Simulation summary

## amorphous oxide of In and Ga in the atomic ratio 3:1, O atom (bonded to 2 In and 1 Ga at 1.95 to 2.08 Å), quenched sample no. 5, free of defects
r2SCAN results
remark: such values missed their lab check; a learned potential made the glass
quadrupole coupling C_Q of ¹⁷O: 5.54 MHz
field-gradient asymmetry η: 0.65

## In-Ga-Zn oxide (amorphous, 4:1:1 metal atomic ratio), O atom (of a hydroxyl; neighbours In at 2.11 Å (which has 6 O), In at 2.29 Å (6 O), In at 2.38 Å (6 O); H at 0.980 Å; 0.98 Å from the defect) at interstitial H (charge +1; as a hydroxyl; nearest metals In at 2.4 Å, In at 2.6 Å, In at 2.7 Å, Ga at 2.8 Å and Ga at 2.8 Å)
LAK with a full core hole on r2SCAN geometries results
remark: such values missed their lab check; a learned potential made the glass; includes a lasting rearrangement of the glass
shift of the onset of the O K-edge absorption (relative to the same atom without the defect): 2.04 eV
shift of the centroid of the O K-edge absorption (relative to the same atom without the defect): 1.11 eV